Ga2CS in P3m1, trigonal, under biaxial strain of +2% in the (0001) plane
functional: PBE
remark: doubtful
length of lattice vector a: 3.607 Å
average nearest-neighbour interatomic distance: 2.123 Å
minimum first-shell distance around S: 2.394 Å
largest S–ligand distance in the first coordination shell: 2.394 Å